| Crystal | System | Theory | Remark | -1/-2 trap level above the silicon valence band edge [eV] |
|---|---|---|---|---|
| Si-site vacancy near SiO2 on Si(001), model #2 | 2.7 Å deep in Si, measured from interface 1 | HISS | one site in one model; one charge is only metastable; includes a wider rearrangement of the stack; the same calculation in HSE06 missed its lab check | 1.51 |